Simulation summary

r2SCAN + T-matrix and Boltzmann transport gives interstitial Si in α-Al2O3 (R-3c) (charge +4, no free-carrier scattering, 1e20 defects/cm³, 300 K, relaxation-time approximation) (remark: this method missed its lab check on dopants that give free carriers; the defect's scattering is probably a little low) a cut-off frequency below which phonon modes account for 50% of the lattice heat conduction of 3.8 THz and a cutoff phonon mean free path for 50% accumulation of κ_lat of 73 nm.
HSE06 on r2SCAN+rVV10 geometries predicts that gallium- and scandium-doped Pca2_1 Hf0.5Zr0.5O2 with the two dopants on 6.25% and 6.25% of the cation sites respectively and 3.12% of the O sites vacant for charge compensation (stress-free, one quasi-random Hf14Zr14Ga2Sc2O62 cell, uniform polarization reversal with the polar and spacer layers swapping roles) (remark: a more distorted form of the stress-free polar phase is lower) has a calculated energy gap (at the transition state) of 4.57 eV.
optB88-vdW//rev-vdW-DF2 predicts that dissociation of adsorbed Rh(CH2CHCH2) into adsorbed Rh(CH2CCH2) and an adsorbed H atom on Si-terminated MnP-type RhSi(011) (axes b < a < c) (remark: this method puts whole depositions too far uphill) has a ΔE of reaction with adsorbates at infinite separation of 0.66 eV.
DD-r2SCAN predicts that Tc on Ga's site in beta-Ga2O3 (in its lowest form at each charge) (remark: the supercell may bias an open shell's anisotropy; not checked against measurements) has a lowest principal elastic dipole moment at charge +1 and E_F = E_v (positive sign: defect expands the lattice) of 3.7 eV, a middle of the three eigenvalues of the elastic dipole P, charge state q = +1, Fermi level pinned at the VBM, P > 0 for expansion of 5.4 eV and a largest principal elastic dipole component, q = +1, Fermi level referenced to and set at the VBM (positive sign for lattice dilation) of 5.7 eV.
transition-state theory on r2SCAN+rVV10 gives a single Rh adatom at an A step (with a square microfacet) of Ir(111) (remark: this method missed its lab check on barriers) an intralayer hop rate per path on the terrace, 25 °C of 7.5e+08 s⁻¹, an intralayer hop rate per path on the terrace, 100 °C of 3.9e+09 s⁻¹, an intralayer hop rate per path on the terrace, 250 °C of 2.5e+10 s⁻¹ and an intralayer hop rate per path on the terrace, 400 °C of 7.2e+10 s⁻¹.
transition-state theory on rev-vdW-DF2 gives a single Co adatom on a clean TiN(111) slab terminated by Ti (remark: the same calculation in r2SCAN+rVV10 missed its lab check on barriers; the program warned about an electronic state; functionals disagree on its spin; only a scale, as the barrier is under 3 kT) a single-path hopping rate in the most favourable direction at 400 °C of 1.4e+11 s⁻¹.
PBE0-D3(BJ)//ωB97X-D3(BJ) gives the gas-phase dissociation Ni(CO)2(OH2) → Ni(CO)(OH2) + CO (remark: not checked against measurements) a bond dissociation energy at 0 K of 1.30 eV.
r2SCAN+rVV10 predicts that the reaction Ge-O + HF → Ge-F + H-O of one molecule with one Ge-O bond in amorphous GeO2 network (at one 1.75 Å bond picked as typical, with the attacked Ge bonded to 4 O, and the leaving O to 2 Ge at an angle of 132° to the bond, with the molecule beside it, before it reacts) (remark: a learned potential made the glass) has a Ge–O distance (attacked atom to leaving atom) of 1.74 angstrom, a distance between the attacked Ge and the F of the molecule of 4.09 angstrom, a F–H distance (F from the molecule, H the transferred atom) of 0.94 angstrom and a distance between the leaving-group oxygen and the transferring hydrogen of 3.39 angstrom.
PBEsol gives P at the (20-21)[1-210] symmetric tilt grain boundary in hcp Ru (one solute atom per 0.72 nm²) (remark: the same calculation in r2SCAN missed its lab check) an impurity segregation energy from substitutional solution in bulk ruthenium, energetically most favourable site (negative if bound) of -1.32 eV.
LAK on r2SCAN geometries gives a Zn atom (bonded to 4 O; 3.77 Å from the defect) at interstitial H (charge -1; as a hydroxyl; nearest metals Ga at 2.2 Å, Ga at 2.4 Å, Zn at 2.4 Å, Zn at 2.6 Å and Zn at 2.7 Å) in amorphous Ga-Zn-O with Ga:Zn = 1:1 (remark: such values missed their lab check; a learned potential made the glass; metals trap two of the electrons, and in HSE06 such forms are almost never as stable as charge +1; includes a lasting rearrangement of the glass) a QCC C_Q for Zn-67 of 17.8 MHz.
scalar-relativistic r2SCAN predicts that an isolated pair of neutral P and S atoms (lowest electronic state found) has an energy of the next electron configuration found above the lowest at 0.9 Å separation of 0.94 eV.
transition-state theory on rev-vdW-DF2//r2SCAN+rVV10 gives bis(ethylbenzene)molybdenum adsorbed on bare Mo(110) (1.12 nm² cell) (remark: this method missed its lab check on desorption; a structure isn't fully relaxed; crowded by its periodic images; the adsorbed molecule has a nearly broken bond) an activation energy of non-dissociative desorption at 250 °C (Arrhenius) of 3.74 eV, a 150 °C rate constant for desorption as the intact molecule, as log10(k/s⁻¹) of -24.6, a 250 °C rate constant for desorption as the intact molecule, as log10(k/s⁻¹) of -16.1, a 350 °C rate constant for desorption as the intact molecule, as log10(k/s⁻¹) of -10.3 and a 450 °C rate constant for desorption as the intact molecule, as log10(k/s⁻¹) of -6.2.